## SrSnS3 (R-3c, no. 167)
LDA (VWN) results
direction-averaged hole mass mh (harmonic mean): 0.441 m_e

## Ba4PoTe3 (Pm-3m)
HSE06 hybrid DFT results
direction-averaged hole mass mh (harmonic mean): 0.373 m_e
VRH shear modulus G: 17.17 GPa
E_Hill: 43.10 GPa
highest Γ-point phonon frequency of the simulation cell: 95.71 cm-1
enthalpy of mixing ΔH_mix from the Fm-3m end members BaPo and BaTe: 3.015 meV atom⁻¹
ν_VRH: 0.256

## SrCa2P2 (P-3m1, no. 164)
DFT (PBEsol) results
direction-averaged hole mass mh (harmonic mean): 0.679 m_e
VRH shear modulus G: 23.86 GPa
E_Hill: 60.55 GPa
C11: 79.87 GPa
C12: 36.23 GPa

## SrHfF6 (Fm-3m, no. 225)
r2SCAN meta-GGA results
remark: doubtful
direction-averaged hole mass mh (harmonic mean): 6.218 m_e

## Cs4Sn4Br5Cl7 (Pm, no. 6)
r2SCAN meta-GGA results
remark: doubtful
direction-averaged hole mass mh (harmonic mean): 2.479 m_e

## ScAlCl6 (C2, no. 5)
rVV10 results
remark: doubtful
direction-averaged hole mass mh (harmonic mean): 1.560 m_e

## CaPdH6 (R-3m, no. 166)
r2SCAN meta-GGA results
direction-averaged hole mass mh (harmonic mean): 0.367 m_e

## zinc silicon nitride (ZnSiN2) (R3m, no. 160)
r2SCAN+rVV10 results
direction-averaged hole mass mh (harmonic mean): 0.682 m_e